Relaxed structures from a DFT study of interstitial H near the interface of SiO2 on the polar faces of 4H-SiC (model 3)

They can include metastable forms and reference structures, such as a clean host or a free molecule. Learned potentials proposed many of the starting structures, and made any amorphous part.

A periodic cell (C91H9O62Si119, net moment 1 μB), relaxed in r2SCAN:
281
Lattice="11.0972 0 0 -0.4268 11.089 0 -0.2774 0.1456 26.3739" pbc="T T T"
C 4.123 4.497 0.59
C 3.271 7.487 0.575
C 0.036 0.055 0.733
C 8.03 0.79 0.659
C 5.028 1.527 0.685
C 1.957 2.187 0.736
C 10.127 3.014 0.716
C 7.133 3.766 0.664
C 1.152 5.222 0.728
C 6.308 6.71 0.743
C 5.506 9.647 0.663
C 9.295 5.968 0.778
C 0.33 8.175 0.775
C 8.507 8.985 0.805
C 2.413 10.412 0.827
Si 3.714 2.754 1.22
Si 2.864 5.74 1.248
Si 9.77 1.265 1.262
Si 6.736 2.029 1.297
Si 0.724 3.5 1.321
Si 8.847 4.244 1.309
Si 5.848 4.983 1.291
Si 8.025 7.205 1.325
Si 5.009 7.942 1.287
Si 4.187 10.886 1.269
Si -0.107 6.457 1.351
Si 2.026 8.66 1.359
Si 10.226 9.448 1.39
Si 7.171 10.186 1.357
Si 1.623 0.547 1.604
C 9.728 1.277 3.188
C 6.726 2.022 3.187
C 3.721 2.762 3.151
C 0.745 3.5 3.216
C 8.853 4.237 3.204
C 5.857 4.981 3.182
C 2.885 5.729 3.16
C -0.099 6.46 3.235
C 8.011 7.216 3.211
C 5.007 7.941 3.185
C 2.038 8.666 3.246
C 7.163 10.163 3.229
C 4.167 10.889 3.186
C 10.174 9.427 3.268
C 1.613 0.547 3.393
Si 6.299 0.298 3.838
Si 8.438 2.51 3.826
Si 5.435 3.256 3.808
Si 2.458 4.001 3.815
Si 10.564 4.737 3.849
Si 7.574 5.475 3.825
Si 4.582 6.215 3.819
Si 6.72 8.432 3.836
Si 3.741 9.169 3.85
Si 3.343 1.049 3.873
Si 0.309 1.795 3.895
Si 1.611 6.942 3.851
Si 9.721 7.696 3.859
Si 0.766 9.889 3.926
Si 8.877 10.653 3.862
C 6.3 0.294 5.733
C 8.436 2.512 5.727
C 5.442 3.255 5.71
C 2.463 3.997 5.723
C 10.571 4.737 5.744
C 7.576 5.473 5.724
C 4.588 6.215 5.719
C 1.624 6.937 5.739
C 9.699 7.689 5.745
C 6.718 8.428 5.733
C 3.74 9.173 5.747
C 3.33 1.046 5.762
C 0.319 1.79 5.776
C 0.765 9.921 5.794
C 8.866 10.649 5.755
Si 6.723 2.021 6.343
Si 8.863 4.243 6.35
Si 5.866 4.982 6.342
Si 1.612 0.561 6.398
Si 9.712 1.284 6.377
Si 3.742 2.773 6.362
Si 0.757 3.515 6.378
Si 2.892 5.715 6.367
Si -0.095 6.469 6.382
Si 8 7.198 6.361
Si 5.012 7.935 6.364
Si 2.035 8.668 6.404
Si 10.146 9.411 6.407
Si 7.155 10.148 6.364
Si 4.171 10.893 6.376
H 0.327 8.167 7.07
C 6.72 2.018 8.228
C 3.734 2.771 8.246
C 8.868 4.246 8.234
C 5.862 4.984 8.231
C 8.013 7.202 8.248
C 1.605 0.554 8.294
C 9.715 1.282 8.255
C 0.762 3.51 8.27
C 2.883 5.722 8.262
C -0.096 6.451 8.293
C 5.012 7.931 8.255
C 2.054 8.679 8.311
C 10.13 9.433 8.315
C 7.153 10.14 8.254
C 4.163 10.893 8.26
Si 7.154 3.751 8.834
Si 10.987 0.064 8.933
Si 8.007 0.781 8.861
Si 5.004 1.536 8.87
Si 2.041 2.281 8.917
Si 10.145 3.004 8.873
Si 4.154 4.487 8.886
Si 1.184 5.231 8.916
Si 9.291 5.974 8.884
Si 6.308 6.71 8.867
Si 3.312 7.434 8.925
Si 0.328 8.195 8.946
Si 8.435 8.915 8.923
Si 5.442 9.656 8.883
Si 2.461 10.407 8.92
C 8.001 0.769 10.735
C 7.159 3.754 10.699
C 6.315 6.714 10.747
C 10.982 0.067 10.845
C 4.993 1.535 10.755
C 2.043 2.289 10.827
C 10.146 2.994 10.754
C 4.144 4.489 10.781
C 1.176 5.241 10.816
C 9.313 5.983 10.77
C 3.298 7.431 10.836
C 8.451 8.904 10.838
C 5.44 9.649 10.769
C 2.453 10.408 10.814
C 0.334 8.21 10.873
Si 6.72 2.021 11.286
Si 8.877 4.246 11.314
Si 5.873 4.985 11.31
Si 1.605 0.561 11.444
Si 9.664 1.294 11.43
Si 0.737 3.515 11.416
Si 8.02 7.159 11.442
Si 5.022 7.919 11.395
Si 7.151 10.138 11.391
Si 4.17 10.892 11.394
Si 3.759 2.779 11.469
Si 2.871 5.701 11.48
Si -0.088 6.479 11.468
Si 2.048 8.698 11.496
Si 10.146 9.438 11.519
C 6.714 2.001 13.097
C 8.903 4.258 13.137
C 5.855 4.99 13.128
C 1.605 0.593 13.328
C 0.707 3.521 13.297
C 5.027 7.886 13.27
C 7.137 10.114 13.267
C 4.188 10.887 13.278
C 9.611 1.303 13.357
C 2.864 5.68 13.441
C -0.064 6.49 13.389
C 8.025 7.114 13.371
C 2.08 8.726 13.433
C 3.79 2.785 13.451
C 10.152 9.465 13.485
Si 6.321 0.338 13.777
Si 0.237 1.799 13.848
Si 3.359 1.029 13.922
Si 8.281 2.658 13.865
Si 5.646 3.304 13.895
Si 10.511 4.762 13.892
Si 7.534 5.269 13.888
Si 4.632 6.144 13.869
Si 6.738 8.357 13.852
Si 2.387 3.918 14.047
Si 1.649 7 14.041
Si 9.714 7.687 14.023
Si 3.853 9.166 13.969
Si 8.775 10.665 14.005
Si 0.805 9.997 14.074
C 7.162 3.732 15.115
O 6.44 0.558 15.394
O 3.423 0.85 15.546
O 0.089 1.868 15.462
O 10.206 4.827 15.523
O 4.853 5.945 15.481
H 9.701 7.654 15.506
O 6.7 8.258 15.479
O 4.221 9.149 15.603
O 8.453 10.682 15.64
O 2.048 3.64 15.682
O 1.774 7.199 15.678
O 1.014 10.247 15.721
H 7.167 3.726 16.2
Si 1.012 2.649 16.529
Si 5.542 8.75 16.502
Si 7.103 11.107 16.459
Si 2.401 0.17 16.599
Si 10.509 4.882 17.108
Si 4.708 6.048 17.078
Si 1.863 6.754 17.232
O 1.705 1.448 17.345
O 6.293 9.956 17.288
O 7.905 1.207 17.466
O 0.001 3.43 17.522
O 0.584 5.875 17.505
O 3.173 5.864 17.494
O 5.201 7.537 17.515
O 5.515 4.865 17.802
O 2.731 10.532 17.813
O 9.317 5.491 18.028
O 1.833 7.853 18.418
Si 7.604 1.669 18.963
O 7.043 3.182 19.016
Si 5.728 4.103 19.209
Si 9.629 6.267 19.447
O 10.511 7.647 19.425
Si 2.589 10.529 19.426
O 4.471 3.17 19.625
O 6.533 0.681 19.691
Si 0.913 8.219 19.716
O 9.001 1.608 19.782
O 1.162 9.83 19.835
O 3.841 9.614 19.919
O 8.182 6.673 20.019
O 3.073 0.935 20.064
O 5.98 5.218 20.35
O 10.429 5.168 20.352
O 5.888 7.873 20.511
Si 3.853 2.179 20.761
Si 6.775 6.553 20.794
Si 4.783 8.933 21.043
O 1.362 7.622 21.166
Si 6.283 0.6 21.305
Si 9.057 1.691 21.389
O 5.033 1.547 21.677
O 2.923 3.047 21.75
O 9.414 3.19 21.832
Si 10.36 4.494 21.818
O 5.585 10.159 21.758
O 10.133 0.66 21.998
O 7.61 1.233 21.986
O 3.819 8.123 22.047
O 2.796 5.696 22.088
Si 2.471 7.273 22.294
O 0.696 4.137 22.445
O 7.107 6.388 22.375
Si 2.299 4.25 22.621
O 9.65 5.573 22.768
O 8.737 9.638 23.246
Si 8.262 5.999 23.427
Si 9.502 11.056 23.437
O 2.014 7.597 23.853
O -0.125 11.014 24.105
O 2.712 4.186 24.203
O 8.669 7.28 24.307
Si 8.057 8.742 24.412
O 9.033 0.834 24.457
O 7.785 4.905 24.488
O 6.45 8.617 24.511
O 5.288 4.144 24.594
O 7.139 2.429 24.654
O 4.078 6.41 24.746
O 3.959 9.115 24.675
O 5.963 11.103 24.654
Si 3.167 7.735 25.041
Si 3.922 4.826 25.097
Si 7.594 0.992 25.18
Si 6.764 3.879 25.186
Si 5.385 9.676 25.181
Si 0.823 0.393 25.551
O 1.362 1.968 25.689
O 8.538 9.444 25.78
O 1.747 10.55 25.775
H 4.758 1.655 25.96
H 9.883 3.183 25.991
H 0.821 5.36 26.003
H 6.047 6.854 26.022
H 9.053 6.126 26.063
H 0.052 8.332 26.051

A periodic cell (C91H9O62Si119, net moment 1 μB), relaxed in r2SCAN:
281
Lattice="11.0972 0 0 -0.4268 11.089 0 -0.2774 0.1456 26.3739" pbc="T T T"
C 4.121 4.497 0.589
C 3.268 7.487 0.573
C 0.033 0.056 0.739
C 8.026 0.791 0.663
C 5.025 1.528 0.689
C 1.953 2.188 0.743
C 10.123 3.015 0.721
C 7.13 3.768 0.669
C 1.144 5.223 0.727
C 6.31 6.709 0.742
C 5.504 9.651 0.66
C 9.292 5.969 0.785
C 0.323 8.175 0.774
C 8.503 8.987 0.811
C 2.411 10.417 0.827
Si 3.711 2.755 1.224
Si 2.858 5.737 1.24
Si 9.766 1.266 1.266
Si 6.732 2.031 1.301
Si 0.719 3.501 1.326
Si 8.843 4.245 1.314
Si 5.844 4.985 1.295
Si 8.024 7.206 1.333
Si 5.012 7.944 1.277
Si 2.019 8.663 1.349
Si 4.185 10.887 1.273
Si -0.11 6.459 1.359
Si 10.223 9.449 1.396
Si 7.167 10.188 1.36
Si 1.62 0.547 1.611
C 2.873 5.71 3.144
C 9.723 1.278 3.193
C 6.722 2.024 3.192
C 3.718 2.76 3.156
C 0.739 3.5 3.221
C 8.849 4.239 3.209
C 5.852 4.984 3.187
C -0.1 6.462 3.244
C 8.014 7.218 3.221
C 5.026 7.949 3.166
C 2.017 8.686 3.23
C 7.16 10.168 3.233
C 4.164 10.888 3.19
C 10.168 9.428 3.276
C 1.608 0.548 3.402
Si 6.294 0.3 3.841
Si 8.434 2.511 3.83
Si 5.431 3.259 3.811
Si 2.452 3.997 3.816
Si 7.569 5.477 3.829
Si 4.566 6.228 3.82
Si 6.723 8.435 3.838
Si 3.734 9.156 3.849
Si 3.34 1.047 3.877
Si 0.304 1.796 3.899
Si 10.56 4.74 3.853
Si 1.621 6.949 3.861
Si 9.723 7.696 3.872
Si 0.757 9.893 3.936
Si 8.873 10.655 3.866
H 3.309 7.433 4.569
C 6.297 0.295 5.737
C 8.432 2.512 5.731
C 5.439 3.255 5.715
C 2.457 4 5.727
C 7.575 5.476 5.729
C 4.587 6.211 5.737
C 6.718 8.429 5.737
C 3.325 1.047 5.767
C 0.315 1.789 5.781
C 10.567 4.739 5.75
C 1.6 6.949 5.771
C 9.714 7.696 5.766
C 3.736 9.18 5.762
C 0.755 9.903 5.812
C 8.864 10.649 5.76
Si 6.72 2.022 6.348
Si 1.606 0.555 6.402
Si 9.708 1.285 6.381
Si 3.737 2.775 6.366
Si 0.753 3.514 6.382
Si 8.859 4.243 6.355
Si 5.869 4.977 6.351
Si 2.881 5.715 6.384
Si -0.109 6.463 6.391
Si 8.003 7.2 6.366
Si 5.016 7.938 6.38
Si 2.032 8.674 6.418
Si 10.138 9.416 6.41
Si 7.152 10.15 6.368
Si 4.169 10.902 6.384
C 6.717 2.019 8.232
C 8.867 4.248 8.239
C 5.86 4.984 8.239
C 1.601 0.554 8.298
C 9.712 1.28 8.259
C 3.73 2.773 8.251
C 0.757 3.513 8.274
C 2.878 5.722 8.273
C -0.096 6.474 8.283
C 8.009 7.202 8.252
C 5.007 7.934 8.266
C 2.03 8.676 8.305
C 10.14 9.419 8.303
C 7.153 10.14 8.258
C 4.159 10.893 8.267
Si 7.153 3.752 8.84
Si 10.985 0.058 8.933
Si 8.004 0.782 8.865
Si 5 1.538 8.875
Si 2.036 2.283 8.921
Si 10.142 3.003 8.877
Si 4.15 4.488 8.893
Si 1.175 5.238 8.918
Si 9.293 5.979 8.886
Si 6.305 6.711 8.874
Si 3.302 7.438 8.927
Si 8.439 8.915 8.923
Si 5.441 9.658 8.89
Si 2.453 10.404 8.922
Si 0.323 8.196 8.95
C 7.997 0.77 10.739
C 7.156 3.754 10.704
C 10.978 0.065 10.845
C 4.989 1.536 10.76
C 2.039 2.289 10.831
C 10.143 2.993 10.758
C 4.141 4.49 10.787
C 1.17 5.242 10.818
C 9.311 5.983 10.772
C 6.312 6.715 10.753
C 3.293 7.434 10.838
C 8.449 8.905 10.839
C 5.438 9.651 10.775
C 2.45 10.407 10.816
C 0.33 8.21 10.872
Si 6.717 2.022 11.291
Si 8.874 4.247 11.318
Si 5.87 4.985 11.316
Si 1.601 0.56 11.446
Si 9.661 1.293 11.432
Si 0.734 3.516 11.419
Si 8.018 7.16 11.444
Si 5.018 7.92 11.399
Si 7.149 10.139 11.395
Si 4.166 10.892 11.398
Si 3.755 2.78 11.474
Si 2.866 5.703 11.482
Si -0.092 6.479 11.471
Si 2.044 8.698 11.499
Si 10.143 9.439 11.522
C 6.711 2.002 13.101
C 8.9 4.258 13.14
C 5.852 4.991 13.132
C 1.601 0.593 13.33
C 0.704 3.522 13.3
C 5.023 7.887 13.273
C 7.135 10.115 13.27
C 4.185 10.888 13.282
C 9.608 1.303 13.359
C 2.86 5.681 13.443
C -0.068 6.491 13.392
C 8.022 7.115 13.373
C 2.076 8.727 13.436
C 3.787 2.786 13.456
C 10.149 9.465 13.487
Si 6.318 0.338 13.781
Si 3.356 1.029 13.925
Si 0.234 1.799 13.851
Si 8.279 2.658 13.869
Si 5.643 3.305 13.9
Si 10.508 4.763 13.895
Si 7.532 5.27 13.892
Si 4.628 6.144 13.872
Si 6.735 8.357 13.855
Si 1.646 7 14.044
Si 9.71 7.688 14.026
Si 3.849 9.166 13.972
Si 8.773 10.666 14.008
Si 2.383 3.919 14.051
Si 0.802 9.998 14.077
C 7.159 3.733 15.119
O 6.437 0.558 15.398
O 3.419 0.851 15.549
O 0.086 1.868 15.464
O 10.204 4.828 15.526
O 4.849 5.946 15.485
H 9.697 7.655 15.51
O 6.696 8.258 15.482
O 4.217 9.15 15.606
O 8.45 10.682 15.643
O 2.044 3.641 15.686
O 1.77 7.199 15.681
O 1.01 10.247 15.723
H 7.166 3.726 16.204
Si 1.009 2.649 16.532
Si 5.539 8.751 16.505
Si 7.101 11.107 16.462
Si 2.397 0.171 16.602
Si 10.506 4.883 17.112
Si 4.705 6.049 17.082
Si 1.86 6.754 17.236
O 1.701 1.448 17.349
O 6.29 9.956 17.291
O 7.903 1.207 17.47
O -0.003 3.43 17.525
O 0.582 5.875 17.509
O 3.17 5.865 17.498
O 5.198 7.538 17.519
O 5.513 4.866 17.805
O 2.728 10.532 17.815
O 9.314 5.492 18.031
O 1.83 7.855 18.42
Si 7.602 1.67 18.967
O 7.041 3.183 19.018
Si 5.726 4.104 19.212
O 10.508 7.648 19.427
Si 2.587 10.529 19.428
Si 9.627 6.268 19.45
O 4.469 3.171 19.628
O 6.53 0.682 19.694
Si 0.91 8.22 19.718
O 8.998 1.609 19.785
O 1.16 9.831 19.837
O 3.839 9.614 19.92
O 8.179 6.674 20.023
O 3.071 0.935 20.066
O 5.978 5.218 20.353
O 10.426 5.17 20.355
O 5.886 7.873 20.514
Si 3.85 2.179 20.763
Si 6.773 6.553 20.798
Si 4.781 8.933 21.045
O 1.358 7.622 21.167
Si 6.281 0.601 21.308
Si 9.054 1.693 21.393
O 5.03 1.548 21.68
O 2.919 3.047 21.751
O 9.41 3.192 21.835
Si 10.358 4.495 21.821
O 5.581 10.16 21.761
O 10.131 0.662 22.002
O 7.607 1.233 21.989
O 3.817 8.123 22.047
O 2.792 5.695 22.087
Si 2.468 7.273 22.294
O 0.693 4.137 22.448
O 7.105 6.388 22.378
Si 2.296 4.251 22.622
O 9.649 5.575 22.772
O 8.737 9.639 23.251
Si 8.261 6.001 23.432
Si 9.5 11.059 23.441
O 2.011 7.597 23.853
O -0.127 11.019 24.109
O 2.712 4.186 24.203
O 8.666 7.283 24.31
Si 8.054 8.745 24.416
O 9.031 0.836 24.462
O 7.785 4.907 24.494
O 6.447 8.621 24.511
O 5.289 4.146 24.593
O 7.139 2.432 24.657
O 4.077 6.41 24.745
O 3.956 9.117 24.674
O 5.96 11.108 24.652
Si 3.166 7.735 25.04
Si 3.922 4.826 25.097
Si 7.592 0.995 25.184
Si 6.763 3.882 25.19
Si 5.382 9.68 25.179
Si 0.818 0.398 25.556
O 1.355 1.973 25.695
O 8.533 9.445 25.785
O 1.746 10.559 25.775
H 4.756 1.656 25.964
H 9.878 3.185 25.996
H 0.801 5.361 26.002
H 6.058 6.847 26.021
H 0.034 8.327 26.05
H 9.051 6.128 26.07

A periodic cell (C91H9O62Si119, net moment 1 μB), relaxed in r2SCAN:
281
Lattice="11.0972 0 0 -0.4268 11.089 0 -0.2774 0.1456 26.3739" pbc="T T T"
C 4.123 4.5 0.598
C 3.275 7.486 0.576
C 0.037 0.06 0.734
C 8.031 0.793 0.665
C 5.028 1.53 0.692
C 1.958 2.188 0.746
C 10.128 3.017 0.723
C 7.134 3.768 0.671
C 1.156 5.222 0.729
C 5.507 9.649 0.668
C 9.293 5.97 0.778
C 6.311 6.713 0.752
C 0.332 8.178 0.774
C 8.505 8.987 0.808
C 2.415 10.417 0.828
Si 3.715 2.756 1.229
Si 9.771 1.269 1.268
Si 6.737 2.032 1.303
Si 0.726 3.501 1.329
Si 8.847 4.247 1.314
Si 5.848 4.986 1.298
Si 2.865 5.743 1.258
Si -0.107 6.456 1.343
Si 8.028 7.208 1.335
Si 5.011 7.944 1.292
Si 4.188 10.889 1.274
Si 2.032 8.663 1.352
Si 10.225 9.454 1.384
Si 7.172 10.189 1.363
Si 1.623 0.546 1.614
C 9.728 1.284 3.195
C 6.726 2.026 3.194
C 3.721 2.764 3.16
C 0.747 3.499 3.224
C 8.851 4.24 3.21
C 5.858 4.984 3.189
C 2.884 5.734 3.172
C -0.103 6.442 3.221
C 8.017 7.22 3.223
C 5.013 7.943 3.192
C 2.062 8.674 3.23
C 7.161 10.168 3.235
C 4.17 10.894 3.192
C 10.158 9.446 3.254
C 1.612 0.542 3.405
Si 6.299 0.303 3.844
Si 8.437 2.514 3.832
Si 5.435 3.259 3.814
Si 2.458 4.006 3.822
Si 7.576 5.48 3.831
Si 4.582 6.218 3.825
Si 6.725 8.434 3.842
Si 3.341 1.05 3.88
Si 0.312 1.793 3.901
Si 10.563 4.734 3.852
Si 1.601 6.957 3.861
Si 9.739 7.704 3.869
Si 3.749 9.174 3.852
Si 0.762 9.868 3.938
Si 8.873 10.662 3.865
H 0.335 8.177 4.609
C 6.301 0.298 5.739
C 8.436 2.515 5.733
C 5.443 3.259 5.717
C 2.463 4.002 5.73
C 7.577 5.478 5.731
C 4.588 6.219 5.726
C 6.721 8.431 5.74
C 3.33 1.049 5.769
C 0.32 1.792 5.784
C 10.572 4.741 5.751
C 1.616 6.949 5.772
C 9.714 7.696 5.778
C 3.741 9.177 5.753
C 0.763 9.912 5.828
C 8.867 10.652 5.761
Si 6.724 2.025 6.35
Si 5.867 4.986 6.348
Si 1.613 0.565 6.408
Si 9.713 1.289 6.383
Si 3.743 2.776 6.368
Si 0.758 3.517 6.384
Si 8.863 4.246 6.356
Si 2.895 5.717 6.378
Si -0.097 6.461 6.399
Si 8 7.201 6.371
Si 5.014 7.938 6.37
Si 2.047 8.675 6.42
Si 10.139 9.423 6.422
Si 7.156 10.152 6.37
Si 4.172 10.897 6.383
C 6.722 2.021 8.234
C 8.872 4.25 8.24
C 5.864 4.987 8.237
C 1.606 0.558 8.303
C 9.717 1.283 8.261
C 3.735 2.775 8.253
C 0.762 3.516 8.276
C 2.885 5.725 8.271
C -0.09 6.476 8.287
C 8.013 7.205 8.257
C 5.01 7.935 8.262
C 2.037 8.678 8.307
C 10.144 9.423 8.31
C 7.157 10.143 8.26
C 4.163 10.894 8.267
Si 7.156 3.755 8.84
Si 10.989 0.062 8.937
Si 8.009 0.784 8.867
Si 5.005 1.539 8.876
Si 2.042 2.287 8.924
Si 10.147 3.006 8.879
Si 4.155 4.49 8.893
Si 1.182 5.24 8.92
Si 9.298 5.981 8.888
Si 6.307 6.714 8.874
Si 3.309 7.44 8.929
Si 8.442 8.918 8.927
Si 5.445 9.659 8.889
Si 2.459 10.406 8.924
Si 0.33 8.199 8.953
C 8.002 0.772 10.741
C 7.161 3.757 10.705
C -0.115 0.068 10.849
C 4.994 1.538 10.761
C 2.044 2.292 10.834
C 10.148 2.996 10.76
C 4.146 4.492 10.788
C 1.176 5.245 10.82
C 9.316 5.986 10.774
C 6.316 6.717 10.754
C 3.298 7.436 10.84
C 8.454 8.908 10.842
C 5.442 9.653 10.775
C 2.454 10.41 10.819
C 0.335 8.213 10.874
Si 6.721 2.024 11.292
Si 8.879 4.249 11.319
Si 5.874 4.988 11.317
Si 1.606 0.563 11.448
Si 9.666 1.296 11.435
Si 0.738 3.519 11.421
Si 8.022 7.162 11.446
Si 5.022 7.922 11.4
Si 7.153 10.141 11.396
Si 4.171 10.894 11.399
Si 3.76 2.783 11.475
Si 2.872 5.705 11.484
Si -0.087 6.482 11.473
Si 2.049 8.701 11.501
Si 10.148 9.441 11.524
C 6.715 2.004 13.103
C 8.905 4.261 13.142
C 5.856 4.994 13.133
C 1.606 0.596 13.332
C 0.708 3.525 13.302
C 5.028 7.889 13.275
C 7.139 10.117 13.272
C 4.189 10.89 13.283
C 9.612 1.306 13.361
C 2.865 5.684 13.445
C -0.063 6.494 13.394
C 8.027 7.117 13.375
C 2.08 8.729 13.438
C 3.791 2.788 13.457
C 10.154 9.467 13.489
Si 6.322 0.34 13.782
Si 3.36 1.032 13.927
Si 0.239 1.802 13.853
Si 8.283 2.66 13.87
Si 5.647 3.307 13.901
Si 10.512 4.766 13.897
Si 7.536 5.272 13.893
Si 4.632 6.147 13.874
Si 6.739 8.36 13.857
Si 1.65 7.003 14.046
Si 9.715 7.69 14.028
Si 3.854 9.169 13.974
Si 8.777 10.668 14.009
Si 2.388 3.921 14.053
Si 0.806 10 14.079
C 7.163 3.735 15.121
O 6.441 0.56 15.399
O 0.091 1.871 15.466
O 10.208 4.831 15.528
O 4.853 5.948 15.486
H 9.701 7.657 15.511
O 6.701 8.26 15.483
O 3.423 0.852 15.551
O 4.221 9.151 15.608
O 8.454 10.685 15.645
O 2.049 3.643 15.688
O 1.773 7.202 15.683
O 1.014 10.25 15.726
H 7.169 3.729 16.206
Si 1.013 2.652 16.534
Si 5.544 8.752 16.507
Si 7.104 11.109 16.463
Si 2.401 0.173 16.605
Si 10.51 4.885 17.114
Si 4.708 6.05 17.083
Si 1.864 6.757 17.238
O 6.294 9.958 17.293
O 1.705 1.451 17.35
O 7.905 1.21 17.471
O 0.001 3.432 17.526
O 0.586 5.877 17.512
O 3.174 5.868 17.499
O 5.203 7.539 17.52
O 5.515 4.866 17.806
O 2.731 10.534 17.818
O 9.318 5.494 18.032
O 1.833 7.857 18.423
Si 7.603 1.671 18.968
O 7.042 3.184 19.021
Si 5.728 4.105 19.214
O 10.512 7.65 19.43
Si 2.588 10.532 19.432
Si 9.629 6.27 19.452
O 4.471 3.173 19.632
O 6.532 0.683 19.696
Si 0.914 8.221 19.721
O 9 1.609 19.786
O 1.162 9.833 19.84
O 3.84 9.617 19.925
O 8.181 6.678 20.021
O 3.072 0.938 20.069
O 5.98 5.221 20.353
O 10.427 5.172 20.357
O 5.888 7.877 20.512
Si 3.852 2.181 20.767
Si 6.774 6.557 20.796
Si 4.783 8.935 21.047
O 1.363 7.624 21.171
Si 6.283 0.602 21.309
Si 9.057 1.692 21.393
O 5.033 1.549 21.682
O 2.922 3.048 21.758
O 9.414 3.191 21.835
Si 10.359 4.496 21.823
O 5.585 10.161 21.763
O 10.134 0.662 22.003
O 7.61 1.234 21.99
O 2.796 5.696 22.09
O 3.821 8.124 22.05
Si 2.473 7.273 22.298
O 0.695 4.14 22.45
O 7.106 6.394 22.377
Si 2.298 4.253 22.627
O 9.647 5.571 22.775
O 8.741 9.64 23.25
Si 8.258 6.003 23.431
Si 9.505 11.06 23.442
O 2.018 7.594 23.858
O -0.122 11.023 24.109
O 2.709 4.191 24.209
O 8.669 7.283 24.309
Si 8.056 8.745 24.414
O 9.034 0.835 24.462
O 7.774 4.912 24.493
O 6.449 8.621 24.512
O 5.283 4.134 24.602
O 7.146 2.433 24.659
O 4.085 6.408 24.748
O 3.96 9.116 24.68
O 5.962 11.107 24.66
Si 3.173 7.732 25.044
Si 3.921 4.826 25.105
Si 7.596 0.995 25.186
Si 6.761 3.88 25.192
Si 5.385 9.678 25.186
Si 0.825 0.404 25.555
O 1.362 1.978 25.697
O 8.533 9.447 25.782
O 1.752 10.563 25.776
H 4.758 1.659 25.967
H 9.885 3.188 25.998
H 0.834 5.352 26.003
H 6.053 6.856 26.031
H 0.054 8.336 26.05
H 9.04 6.128 26.063
